DFT results

According to B2GP-PLYP-D3(BJ)//ωB97X-D3(BJ), gaseous MoF2⁻ (sextet, anion of: molybdenum difluoride) (remark: a ground state's spin is unsure) has an electronic energy of the quartet relative to the sextet of 0.28 eV. According to CCSD(T)//ωB97X-D3(BJ), the gas-phase ion-pair formation e⁻ + ZrCpMe → ZrMe⁺ + Cp⁻ + e⁻ (remark: not checked against measurements) has a thermochemical threshold energy at 0 K of 9.08 eV. According to PBEsol, the band of the bend of CH bonded to two C and Hf (the highest in wavenumber of 5 such; 2 modes per cell) at the reacting site after the step O-H* + Hf(MeCp)2Me(OMe) → O-Hf(MeCp)2(OMe)* + CH4 on α-cristobalite SiO2(101) with 4.9 single silanols per nm² (1.6 nm² cell) (remark: not checked against measurements; the product may have lower forms) has an infrared intensity (per cell, field normal to the surface) of 3.0 km/mol. At the PBEsol level, cubic molybdenum (space group #229) ([100] tensile deformation with full transverse and shear relaxation) (remark: not checked against measurements) shows an engineering tensile strain at the peak stress of 12.5 %. According to r²SCAN+rVV10, the etch step *Al + *OH + HF(g) + NH3(g) → *Al-F + H2O(g) + NH3(g) (HF turning OH into H2O, with NH3 as the proton's relay) on AlN(0001), with OH on three in four of the top Al atoms and H2O on the rest (1.00 nm² cell) (remark: other bonds change too; the polar slab has an unscreened field; the surface is metastable, as it has a lower form) has a Al-F distance in the product between the atoms that were meant to bond of 3.33 Å. According to r²SCAN + Landauer transport, the hcp Ru(0001) / B20 PtAl(001) junction (bottom-to-top order, 15:4 surface-cell match, maximum strain 1%, 7° twist between close-packed rows of successive crystals) (remark: this method missed its lab check on sharp joins of pure metals; an idealized interface) has a specific resistance of 8.02 fΩ m², a mean electron reflection probability (incident from the lower Ru) of 94.5 %, a mean electron reflection probability (incident from the upper PtAl) of 54.5 % and a Landauer conductance per area of 0.09289 ×10¹⁵ S/m². At the RPBE//r²SCAN+rVV10 level, the reaction Br(g) → Br(surface) on initially clean Si(100)-p(2×2) with buckled dimers after adsorption of 3.4 Br atoms per nm² (cell area 1.18 nm²) (remark: r2SCAN+rVV10 missed its lab check on metals) shows a mean reaction energy (from zero up to this coverage) of -3.10 eV. At the detailed balance with unit sticking on rev-vdW-DF2 level, adsorbed C<sub>2</sub>H<sub>4</sub> on Si/Ti-terminated Ti<sub>5</sub>Si<sub>3</sub>(0001) (remark: this method missed its lab check on binding energies; the program warned about an electronic state) shows a log10 of the desorption rate constant in s⁻¹ (200 °C) of -3.6, a log10 of the desorption rate constant in s⁻¹ (300 °C) of 0.0 and a log10 of the desorption rate constant in s⁻¹ (400 °C) of 2.5. At the PBE0-D3(BJ)//ωB97X-D3(BJ) level, the gas-phase protolysis Rh(CH2CHCH2)3 + H2O2 → Rh(CH2CHCH2)2(OOH) + CH3CHCH2 (remark: the same calculation in ωB97M-V missed its lab check on activation energies; the saddle lies below the separated products) shows an activation enthalpy at 298 K (from separated reactants, singlet path) of 33.3 kJ/mol. According to rev-vdW-DF2//r²SCAN+rVV10, the ligand transfer F* + SnCl4 → Cl* + SnFCl3, which hands Cl to a top Al atom (originally bonded to 2 O and 2 F) on amorphous Al<sub>2</sub>O<sub>3</sub> with 7.2 F/nm² (cell area 1.11 nm²) (remark: not checked against measurements; one patch of a glass that a learned potential made; the surface is metastable, as it has a lower form) has an adsorption energy before reaction (negative if bound) of -0.49 eV, a reaction energy (from the separated reactants to the separated products) of 0.58 eV, a reaction energy (from the separated reactants to the adsorbed products, before desorption) of -0.38 eV and a desorption energy of the gaseous product of 0.96 eV. At the transition-state theory on optB88-vdW//r²SCAN+rVV10 (no better than guessing on published processes) level, the initial uptake of bis(ethylcyclopentadienyl)ruthenium after the inhibitor aniline (100 Pa; a layer with a one-molecule gap in each cell wherever it stays) on bare Ru(0001) surface versus a methylated amorphous SiO<sub>2</sub> surface used to model SiOCH, with 2.8 Si-CH<sub>3</sub> and 1.4 OH per nm² (gas-phase precursor at a pressure of 10 Pa) (remark: r2SCAN+rVV10 missed its lab check on sticking probabilities; first steps on ideal surfaces, not a film's selectivity; one patch of a glass that a learned potential made; the slab may have a lower form; this approach missed its lab check on selectivity; uptake on Ru(0001) may be too high; uptake on SiOCH is rough) shows a log10 of the uptake rate on Ru(0001) over that on SiOCH (250 °C) of 14.7 and a log10 of the uptake rate on Ru(0001) over that on SiOCH (350 °C) of 12.4. At the PBE0-D3(BJ)//ωB97X-D3(BJ) level, the gas-phase dissociative ionization e⁻ + SiF2Cl → SiFCl + F⁺ + 2 e⁻ (remark: not checked against measurements) shows a thermochemical threshold energy at 0 K of 22.02 eV. According to PBEsol, the O adatom on the (0001) surface of hexagonal ruthenium (space group #194) (O adsorbed at the close-packed B-type step ({111}-like microfacet) and coordinated to 2 edge Ru, one adsorbate per 8.1 Å of step, unreconstructed stepped (01-19) surface, alternating A- and B-type steps, average terrace width 10.5 Å) has a height above the unrelaxed step edge of 1.03 Å, an offset from the unrelaxed step edge towards the lower terrace of 0.55 Å and a shortest O-Ru distance of 1.88 Å. According to RPBE ΔSCF on r²SCAN+rVV10 geometries, a surface Ti atom (bonded to 5 N, and to C of the adsorbate; 0.1 Å below the adsorbate-free surface's top heavy atom) beside reacted SiMe3Cl (split into C3H9Si (on N and Ti) and Cl (on Ti)) on bare, unpassivated (100) TiN (adsorption density 0.86 nm⁻²) (remark: its lab check passed, but had no case like this; other products may be lower) has a core-level Ti 2p3/2 binding-energy shift (relative to the substrate's own line) of -0.04 eV. At the HSE06 level, tetragonal Hg<sub>2</sub>Na<sub>3</sub> (space group #136) (after r2SCAN structural relaxation) shows a mean Fermi velocity of 7.02 ×10⁵ m/s. According to RPBE on r²SCAN geometries, vacancy-assisted Ag migration in tetragonal tungsten disilicide (space group #139) (on the Si sublattice, in a pair with one Si vacancy) (remark: not checked against measurements; may not be converged with the cell's size) has a solute-vacancy binding energy (positive if they attract) of -0.23 eV. At the r2SCAN level, the C<sub>i</sub> defect in hexagonal tantalum nitride (space group #187) (another low-energy site, C takes the site of one N and kicks it out, C with 6 Ta neighbors and 0.03 Å from the nearest ideal N site, host N off-lattice) (remark: not checked against measurements) shows a relative energy (above r2SCAN's most stable site, which has C next to 1 N, host N displaced off the lattice sites; without zero-point energy) of 0.05 eV. According to r²SCAN-D4/SMD//B3LYP-D4, neutral aqueous hydrolysis of SiH(GeH<sub>3</sub>)(SiH<sub>3</sub>)–GeH<sub>3</sub> (a cluster mimicking SiGe) at the Si–Ge bond (associative reaction in pure water with 3 more waters included explicitly) (remark: this method missed its lab check; rough, as its top isn't a saddle; ωB97M-V's barriers for Ge and SiGe are far above those from measured etch rates) has a Gibbs energy barrier at 25 °C (largest rise from the reactants or any minimum reached first) of 118.1 kJ/mol and a log10 of the Eyring rate per bond in s⁻¹ (25 °C, in pure water) of -7.9. According to DD-PBE0, a peroxide center from intrinsic hole trapping (q = +2) in amorphous indium-gallium-zinc oxide with a metal atom ratio of 1:1:4 (on atoms up to a few Å from an O site at the VB top, whose original bonds to Zn measured 1.93, 1.98, 2.00 and 2.04 Å) (remark: a learned potential made the glass; not checked against measurements, and a related check on crystals missed; one site in one model) has a transition level below conduction band (+2/0) of 2.18 eV and a transition level above valence band (+2/0) of 1.14 eV. At the r2SCAN level, an In atom (bonded to 6 O at 2.09 to 2.25 Å) in a-InZnO (In:Zn = 1:5) (quenched structure 1, no defects) (remark: such values missed their lab check, which had only other elements; a learned potential made the glass) shows a quadrupole coupling C_Q of ¹¹⁵In of -85 MHz and a field-gradient asymmetry η of 0.59. According to r²SCAN+rVV10, a W monomer on Ir(100) has a distance to the nearest Ir atom (at its lowest site) of 2.44 Å, a height above the clean surface's outermost atom (at its lowest site) of 1.58 Å, a Bader charge (at its lowest site) of 0.92 e and a magnitude of its Hirshfeld spin moment (at its lowest site) of 0.00 μB. At the optB88-vdW//rev-vdW-DF2 level, C<sub>2</sub>H<sub>2</sub> adsorbed on the Rh(111) surface precovered with 15.9 × 10^14 Zn atoms/cm² (A = 1.01 nm²) (remark: the same calculation in rev-vdW-DF2 missed its lab check on clean surfaces) shows an adsorption energy (negative if bound) of -0.60 eV and a change in adsorption energy from the clean surface (positive if weaker) of 2.11 eV. At the PBE0-D3(BJ) level, the gas-phase reaction Y(NEtMe)3 → Y(NEtMe)2 + NEtMe (remark: not checked against measurements) shows a bond dissociation enthalpy at 298 K of 332.2 kJ/mol and a reaction entropy at 298 K and 1 bar of 210 J/(mol K). At the PBE0-D4//rev-vdW-DF2 level, W<sub>2</sub>Br<sub>8</sub>S<sub>2</sub>(s) → W<sub>2</sub>Br<sub>8</sub>S<sub>2</sub>(g) (crystal of discrete molecules packed in P21/c, 2 f.u. in the primitive cell) (remark: the same calculation in rev-vdW-DF2 missed its lab check on differences between like compounds) shows a static sublimation energy (no vibrations) of 186.1 kJ/mol, a sublimation enthalpy at 298 K of 181.1 kJ/mol and a D4 dispersion part of the static sublimation energy of 202.9 kJ/mol.